Simulation summary

[LMBJ] 1T-platinum disulphide, ε_biax = +3% in the (101̄0) plane: me* = 0.42 m_e
[WC] HfMn2P2 in I4/mmm: average DOS within approximately ±0.2 eV of the Fermi level = 0.685 states/eV per atom
[HLE17] Sb₄AlN₃As₂ in #8: calculated band gap = 0.00 eV
[HSE06+D3] C2N2O6Se2 in C2/c: theoretical density = 2.911 g/cm³, average nearest-neighbour interatomic distance = 1.436 angstrom, a = 7.091 angstrom, unit cell dimension b = 8.164 angstrom, c lattice constant = 12.15 angstrom, cell angle beta (conventional cell) = 97.00 °